Calculated properties

| formula | system | theory | remark | standard Gibbs energy change at 25 °C [kJ/mol] |
|---|---|---|---|---|
| aqueous conversion of [Sr(C2O4)(OH)(H2O)5]⁻ (distorted dodecahedral, singlet, ligand bound by 2 carboxyl O) to [Sr(C2O4)(OH)(H2O)6]⁻ (square antiprismatic, singlet, ligand bound by 1 carboxyl O) | balanced by liquid water; ligand, in any protonation state: oxalate | ωB97M-V/SMD//B3LYP-D4 with no outer waters | not checked against measurements | 15.4 |